[HSE06] PtSnO4(110) surface (I41md), 6.9-Å-thick slab: calculated band gap = 1.57 eV
[mTASK] OsRb2Cl4Br2(101) surface (I4/mmm), 11.6-Å-thick slab: highest spin magnetic moment among all atomic sites = 1.782 μB